Calculated properties

ωB97M-V/C-PCM//B3LYP-D4 predicts that the NH3-promoted aqueous-phase hydrolysis of the Si-O linkage in the Si(OH)3-OSiH3 cluster representing SiO2 (3 further explicit waters, etchant at 1 mol/L, associative path) (remark: this method missed its lab check) has a Gibbs free energy barrier at 25 °C (largest rise from the reactants or any preceding minimum) of 68.3 kJ mol⁻¹ and a log10 of the reaction rate per bond in 1/s from the Eyring equation at 25 °C with 1 M etchant of 0.8.
ωB97M-V/C-PCM//B3LYP-D4 predicts that aqueous Ge–O cleavage of Ge(OH)3-OH by the HF/H3O⁺ pair (3 further explicit waters, etchant at 1 mol/L, its parts already together, associative path) (remark: this method missed its lab check) has a Gibbs free energy barrier at 25 °C (largest rise from the reactants or any preceding minimum) of 42.4 kJ mol⁻¹ and a log10 of the Eyring rate constant per bond (s⁻¹) at 25 °C and 1 M preassociated etchant of 5.4.
DLPNO-CCSD(T)/CBS//B3LYP-D4 plus ωB97M-V/SMD solvation predicts that the aqueous cleavage of the Si-H bond of Si(SiH3)F2-H (a cluster model of silicon) by HF2⁻ (3 further explicit waters, etchant at 1 mol/L, associative path) (remark: this method missed its lab check) has a Gibbs free energy barrier at 25 °C (largest rise from the reactants or any preceding minimum) of 44.3 kJ mol⁻¹ and a log10 of the reaction rate per bond in 1/s from the Eyring equation at 25 °C with 1 M etchant of 5.0.
ωB97M-V/C-PCM//B3LYP-D4 predicts that the aqueous cleavage of the Si-O bond of Si(OH)2-O in the ring Si(OH)2O(SiH2O) (a cluster model of strained SiO2) by HF with H3O⁺ (3 further explicit waters, etchant at 1 mol/L, its parts already together, associative path) (remark: this method missed its lab check) has a Gibbs free energy barrier at 25 °C (largest rise from the reactants or any preceding minimum) of 38.5 kJ mol⁻¹ and a log10 of the Eyring rate constant per bond (s⁻¹) at 25 °C and 1 M preassociated etchant of 6.0.
PBE0-D3(BJ)/SMD//B3LYP-D4 predicts that water-induced Si–N bond scission in aqueous Si(OH)3-NHSi(CH3)3 (a molecular model of SiCN) (3 further explicit waters, in pure water, an alternative to the lowest path found, associative path) (remark: this method missed its lab check; ωB97M-V's Si-N barriers are far below those from measured etch rates) has a Gibbs free energy barrier at 25 °C (largest rise from the reactants or any preceding minimum) of 82.1 kJ mol⁻¹.
PBE0-D3(BJ)/SMD//B3LYP-D4 gives aqueous silicon–silicon bond oxidation in the Si(SiH3)(OH)2–SiH3 cluster model of Si with peracetic acid as the oxidizer (3 further explicit waters, etchant at 1 mol/L, multistep oxidation) (remark: this method missed its lab check) a Gibbs free energy barrier at 25 °C (largest rise from the reactants or any preceding minimum) of 70.4 kJ mol⁻¹ and a log10 of the reaction rate per bond in 1/s from the Eyring equation at 25 °C with 1 M etchant of 0.5.
LC-ωPBE-D3(BJ)/SMD//B3LYP-D4 predicts that the aqueous oxidation of the Si-Si bond of SiH2-SiH2 in the ring SiH2(SiH2)5 (a cluster model of amorphous silicon) by HO2⁻ (3 further explicit waters, etchant at 1 mol/L, multistep oxidation) (remark: this method missed its lab check) has a Gibbs free energy barrier at 25 °C (largest rise from the reactants or any preceding minimum) of 72.7 kJ mol⁻¹ and a log10 of the reaction rate per bond in 1/s from the Eyring equation at 25 °C with 1 M etchant of 0.1.
ωB97M-V/C-PCM//B3LYP-D4 gives the H3PO4-aided reaction of Si(OH)3-NHSi(OH)3 (SiN cluster model) with liquid water to break the Si-N bond (3 further explicit waters, etchant at 1 mol/L, associative path) (remark: this method missed its lab check; ωB97M-V's Si-N barriers are far below those from measured etch rates) a Gibbs free energy barrier at 25 °C (largest rise from the reactants or any preceding minimum) of 54.0 kJ mol⁻¹ and a log10 of the reaction rate per bond in 1/s from the Eyring equation at 25 °C with 1 M etchant of 3.3.
ωB97M-V/C-PCM//B3LYP-D4 predicts that rupture of the Ge–Si bond of GeH2(SiH3)-SiH3 (a molecular model of SiGe) by F⁻-assisted water attack in aqueous medium (3 further explicit waters, etchant at 1 mol/L, direct path with no adduct) (remark: this method missed its lab check; rough, as its top isn't a saddle; ωB97M-V's barriers for Ge and SiGe are far above those from measured etch rates) has a Gibbs free energy barrier at 25 °C (largest rise from the reactants or any preceding minimum) of 167.4 kJ mol⁻¹ and a log10 of the reaction rate per bond in 1/s from the Eyring equation at 25 °C with 1 M etchant of -16.5.
PBE0-D3(BJ)/SMD//B3LYP-D4 predicts that the aqueous cleavage of the Si-C bond of Si(OH)3-CH2SiH3 (a cluster model of SiC or SiCO) by OH⁻ with N(CH3)4⁺ (3 further explicit waters, etchant at 1 mol/L, its parts already together, associative path) (remark: this method missed its lab check) has a Gibbs free energy barrier at 25 °C (largest rise from the reactants or any preceding minimum) of 109.1 kJ mol⁻¹ and a log10 of the Eyring rate constant per bond (s⁻¹) at 25 °C and 1 M preassociated etchant of -6.3.
PBE0-D3(BJ)/SMD//B3LYP-D4 gives HF attack on a Ge(OH)3-SnH3 cluster representing GeSn with Ge–Sn bond rupture in aqueous medium (3 further explicit waters, etchant at 1 mol/L, an alternative to the lowest path found, associative path) (remark: this method missed its lab check; the vibrations don't confirm a saddle) a Gibbs free energy barrier at 25 °C (largest rise from the reactants or any preceding minimum) of 142.8 kJ mol⁻¹.
LC-ωPBE-D3(BJ)/SMD//B3LYP-D4 predicts that Si–Si hydrolysis of Si(SiH3)(OH)2-SiH3 (silicon cluster model, aqueous, HF-assisted) (3 further explicit waters, etchant at 1 mol/L, direct path with no adduct) (remark: this method missed its lab check) has a Gibbs free energy barrier at 25 °C (largest rise from the reactants or any preceding minimum) of 113.3 kJ mol⁻¹ and a log10 of the reaction rate per bond in 1/s from the Eyring equation at 25 °C with 1 M etchant of -7.1.
r2SCAN-D4/SMD//B3LYP-D4 predicts that H3PO4-mediated water attack that cleaves the Si–O bond of Si(OSiH3)(CH3)2-OSiH3 (a molecular model of a low-κ organosilicate) in aqueous solution (3 further explicit waters, etchant at 1 mol/L, direct path with no adduct) (remark: this method missed its lab check) has a Gibbs free energy barrier at 25 °C (largest rise from the reactants or any preceding minimum) of 99.9 kJ mol⁻¹ and a log10 of the reaction rate per bond in 1/s from the Eyring equation at 25 °C with 1 M etchant of -4.7.
PBE0-D3(BJ)/SMD//B3LYP-D4 predicts that the wet-etch step in which HF2⁻(aq) breaks the Ge-Ge bond of Ge(GeH3)(SiH3)(OH)-GeH3 (cluster model of SiGe) (3 further explicit waters, etchant at 1 mol/L, direct path with no adduct) (remark: this method missed its lab check; ωB97M-V's barriers for Ge and SiGe are far above those from measured etch rates) has a Gibbs free energy barrier at 25 °C (largest rise from the reactants or any preceding minimum) of 151.2 kJ mol⁻¹ and a log10 of the reaction rate per bond in 1/s from the Eyring equation at 25 °C with 1 M etchant of -13.7.
PBE0-D3(BJ)/SMD//B3LYP-D4 predicts that the aqueous cleavage of the Si-O bond of Si(OH)-O at a corner of the cage Si4O6, whose other corners bear H (a cluster model of SiO2) by OH⁻ (3 further explicit waters, etchant at 1 mol/L, an alternative to the lowest path found, associative path) (remark: this method missed its lab check) has a Gibbs free energy barrier at 25 °C (largest rise from the reactants or any preceding minimum) of 68.3 kJ mol⁻¹.
r2SCAN-D4/SMD//B3LYP-D4 predicts that the aqueous cleavage of the As-O bond of As(OH)2-OAs(OH)2 (a cluster model of the native oxide of a III-V compound of As) by OH⁻ (3 further explicit waters, etchant at 1 mol/L, an alternative to the lowest path found, direct path with no adduct) (remark: this method missed its lab check) has a Gibbs free energy barrier at 25 °C (largest rise from the reactants or any preceding minimum) of 56.2 kJ mol⁻¹.